Calculated properties

Formula, System, Method, Remark, 50% accumulation frequency of the lattice thermal conductivity [THz], MFP below which phonons contribute 50% of the lattice thermal conductivity [nm]
4H-SiC, "Er_Si, 1×10²⁰ cm⁻³ defects of charge -1 on quasi-cubic Si sites of the 4H lattice, at 300 K within the RTA, ignoring scattering by free carriers", r²SCAN + T-matrix and Boltzmann transport, this method missed its lab check on dopants that give free carriers; the defect's scattering is probably a little low, 5.8, 86